Calculated properties

We ran WC on tetragonal Pt₃ReY₂Si₄ (P-4m2) and found that its density of electronic states g(E) within roughly 0.2 eV on either side of the Fermi level is 0.372 states/eV per atom. When monoclinic ZnSr₂GeN (P2₁/m) is calculated with rev-vdW-DF2, the density of electronic states g(E) within roughly 0.2 eV on either side of the Fermi level is 0.522 states/eV per atom. When tetragonal Al₂PtNi (P4/mmm) is calculated with hybrid DFT (HSE06), the density of electronic states g(E) within roughly 0.2 eV on either side of the Fermi level is 0.271 states/eV per atom and the mean carrier speed at the Fermi energy is 9.863 10⁵ m/s. We ran DFT (PBEsol) on PtFe4Ni3 (C2) and found that its density of electronic states g(E) within roughly 0.2 eV on either side of the Fermi level is 0.937 states/eV per atom, its spin polarization near the Fermi level is -53.04 % and its highest spin moment of any atom is 2.671 μB. When hexagonal GaMo₄C₂P (P-6m2) is calculated with SCAN+rVV10, the density of electronic states g(E) within roughly 0.2 eV on either side of the Fermi level is 0.547 states/eV per atom. We ran hybrid DFT (HSE06) on tetragonal Sn₃Cr (I4/mmm) and found that its density of electronic states g(E) within roughly 0.2 eV on either side of the Fermi level is 0.408 states/eV per atom, its spin polarization near the Fermi level is -2.39 % and its highest spin moment of any atom is 4.448 μB. When Y4SeO2 (R-3m) (+1% biaxial strain in the (11-20) plane) is calculated with DFT (PBEsol), the density of electronic states g(E) within roughly 0.2 eV on either side of the Fermi level is 0.541 states/eV per atom, the strain-induced change in total energy is 2.216 meV atom⁻¹ and the average in-plane stress (tensile positive) is 1.859 GPa. We ran revTPSS on cubic NiMg₂ (Fm-3m) and found that its density of electronic states g(E) within roughly 0.2 eV on either side of the Fermi level is 0.391 states/eV per atom and its mean carrier speed at the Fermi energy is 7.623 10⁵ m/s. When Pb2SiC (R3m) is calculated with hybrid DFT (HSE06), the density of electronic states g(E) within roughly 0.2 eV on either side of the Fermi level is 0.227 states/eV per atom. We ran DFT (PBEsol) on cubic CuMg₃N (Pm-3m) and found that its density of electronic states g(E) within roughly 0.2 eV on either side of the Fermi level is 0.285 states/eV per atom, its arithmetic mean of the Voigt and Reuss shear moduli is 51.83 GPa, its VRH-averaged elastic modulus E is 128.4 GPa, its stiffness matrix element C11 is 149.7 GPa, its stiffness matrix element C12 is 47.83 GPa and its stiffness matrix element C44 is 52.43 GPa. When trigonal Nb₃S₂Te₄ (P3m1) is calculated with GAM, the density of electronic states g(E) within roughly 0.2 eV on either side of the Fermi level is 1.264 states/eV per atom. When NiNb4 (C2/m) (on the lattice of WNb4) is calculated with DFT (LDA), the density of electronic states g(E) within roughly 0.2 eV on either side of the Fermi level is 1.168 states/eV per atom. When tetragonal In₂AsSb₂P₅ (I-4m2) is calculated with DFT (PBEsol), the density of electronic states g(E) within roughly 0.2 eV on either side of the Fermi level is 0.346 states/eV per atom. When hexagonal Al₃Co₂ (P6₃/mmc) (at 6 GPa) is calculated with DFT (r2SCAN), the density of electronic states g(E) within roughly 0.2 eV on either side of the Fermi level is 0.714 states/eV per atom. We ran MS0 on Fe5Ga (C2/m) (no spin) and found that its density of electronic states g(E) within roughly 0.2 eV on either side of the Fermi level is 1.243 states/eV per atom. When W3Pd2 (I4/mmm) is calculated with DFT (r2SCAN), the density of electronic states g(E) within roughly 0.2 eV on either side of the Fermi level is 0.684 states/eV per atom. When Zr3SnSi (Cmmm) is calculated with DFT (LDA), the density of electronic states g(E) within roughly 0.2 eV on either side of the Fermi level is 0.792 states/eV per atom. We ran LAK on CuAl2-type Mo₂B and found that its density of electronic states g(E) within roughly 0.2 eV on either side of the Fermi level is 0.607 states/eV per atom. When rhombohedral NiLaO₂ (R-3m) is calculated with MGGAC (remark: doubtful), the density of electronic states g(E) within roughly 0.2 eV on either side of the Fermi level is 1.198 states/eV per atom and the spin polarization near the Fermi level is -100 %. We ran DFT (PBEsol) on orthorhombic Sn₂Te₂Se (Cmc2₁) (-1.5% uniaxial strain along [100]) and found that its density of electronic states g(E) within roughly 0.2 eV on either side of the Fermi level is 0.487 states/eV per atom, its strain-induced change in total energy is 0.428 meV atom⁻¹ and its σ (uniaxial, tension positive) is -0.392 GPa. When YbNi2Ge2 (I4/mmm) (+1.5% uniaxial strain along [001]) is calculated with WC, the density of electronic states g(E) within roughly 0.2 eV on either side of the Fermi level is 1.478 states/eV per atom. We ran r²SCAN+rVV10 on rhombohedral IrS₂ (R-3m) (remark: doubtful: the average over energy may be far from the value at the Fermi level itself, and can even change the other way) and found that its density of electronic states g(E) within roughly 0.2 eV on either side of the Fermi level is 0.861 states/eV per atom. We ran DFT (PBEsol) on cubic InFeRuTa (F-43m) and found that its density of electronic states g(E) within roughly 0.2 eV on either side of the Fermi level is 0.226 states/eV per atom, its mean carrier speed at the Fermi energy is 2.228 10⁵ m/s, its arithmetic mean of the Voigt and Reuss shear moduli is 109.0 GPa, its VRH-averaged elastic modulus E is 282.8 GPa, its stiffness matrix element C11 is 362.7 GPa and its stiffness matrix element C12 is 166.2 GPa. We ran MS-B86bl on hexagonal TiC (P-6m2) and found that its density of electronic states g(E) within roughly 0.2 eV on either side of the Fermi level is 0.216 states/eV per atom, its mean carrier speed at the Fermi energy is 2.499 10⁵ m/s and its energy relative to the rock-salt phase is 718.4 meV atom⁻¹. When tetragonal CoMn₂Ge (P4/mmm) (+1.5% biaxial strain in the (001) plane) is calculated with hybrid DFT (HSE06) (remark: doubtful: it relaxed to a cell whose proportions differ from the given one's by over 8%), the density of electronic states g(E) within roughly 0.2 eV on either side of the Fermi level is 0.285 states/eV per atom, the spin polarization near the Fermi level is -9.69 %, the highest spin moment of any atom is 4.268 μB, the strain-induced change in total energy is 2.507 meV atom⁻¹ and the average in-plane stress (tensile positive) is 1.896 GPa. We ran DFT (r2SCAN) on orthorhombic Ga₂Pt₃Mg₃ (Immm) and found that its density of electronic states g(E) within roughly 0.2 eV on either side of the Fermi level is 0.268 states/eV per atom. When tetragonal Fe₂USi₂ (I4/mmm) is calculated with PBEsol+SOC, the density of electronic states g(E) within roughly 0.2 eV on either side of the Fermi level is 1.072 states/eV per atom, the highest spin moment of any atom is 0.134 μB and the magnitude of the largest atomic orbital magnetic moment is 0.158 μB. We ran DFT (PBEsol) on rhombohedral Al₂CuAgHg₄ (R-3m) (on the lattice of Au4AgCuAl2) and found that its density of electronic states g(E) within roughly 0.2 eV on either side of the Fermi level is 0.334 states/eV per atom. We ran DFT (PBEsol) on monoclinic IrOs₂ (C2/m) and found that its density of electronic states g(E) within roughly 0.2 eV on either side of the Fermi level is 0.779 states/eV per atom. When tetragonal SnCuAg₂S₄ (I-42m) is calculated with DFT (LDA), the density of electronic states g(E) within roughly 0.2 eV on either side of the Fermi level is 0.599 states/eV per atom. We ran DFT (PBEsol) on tetragonal Ni₂Co₃ (P4/mmm) and found that its density of electronic states g(E) within roughly 0.2 eV on either side of the Fermi level is 1.112 states/eV per atom, its spin polarization near the Fermi level is -72.58 %, its arithmetic mean of the Voigt and Reuss shear moduli is 120.8 GPa, its VRH-averaged elastic modulus E is 310.2 GPa, its stiffness matrix element C11 is 443.5 GPa and its stiffness matrix element C12 is 95.31 GPa. We ran TASK on CoNi2Pd (P4/mmm) (on the lattice of CoPt2Pd) and found that its density of electronic states g(E) within roughly 0.2 eV on either side of the Fermi level is 1.055 states/eV per atom, its mean carrier speed at the Fermi energy is 3.246 10⁵ m/s, its spin polarization near the Fermi level is -71.88 % and its highest spin moment of any atom is 2.163 μB.